| crystal | system | theory | remark | result |
|---|---|---|---|---|
| OH-terminated m-HfO₂(001) (7.6 bridging OH nm⁻²) | F atom (bonded to N; one of 3 alike) of intact adsorbed NF3, θ = 0.95 nm⁻² | r2SCAN on r2SCAN+rVV10 geometries | at best metastable, as a reacted form is lower; less sure, as electrons probably drifted into a level that the hole pulls down | Bader charge of F with the core hole (hole charge included) 0.21 e; Bader electrons gained by the adsorbate upon core-hole creation (overestimates the charge transfer) 0.29 |
| Ga dangling bond back-bonded to three As atoms near the HfO₂/GaAs(110) interface | 1.0 Å into the GaAs from interface 2, the lower (110) face of GaAs against HfO2, total charge 0, reaction: Ga• + HCl → Ga-Cl + H | r2SCAN | one path at one site in one model; not checked against measurements | reaction energy from isolated reactants to isolated products 0.82 eV |